| crystal | system | functional | contribution of sulfur 3p atomic orbitals to the molecular orbital that loses an electron on vertical ionization [%] | contribution of phosphorus 3p atomic orbitals to the molecular orbital that loses an electron on vertical ionization [%] | contribution of phosphorus 3s atomic orbitals to the molecular orbital that loses an electron on vertical ionization [%] | √⟨r²⟩ of the orbital emptied upon vertical ionization [Å] |
|---|---|---|---|---|---|---|
| gaseous P(SMe)3 | name: tris(methanethiolato)phosphine | ωB97M-V//ωB97X-D3(BJ) | 59 | 25 | 8 | 2.1 |